Computed values

the reaction 2 MoOCl3(g) + Si2H6(g) → Mo(s) + MoO2Cl2(g) + 2 SiCl2(g) + 3 H2(g)
functional: CCSD(T) with measured sublimation enthalpies
enthalpy of reaction at 298 K: -0.94 eV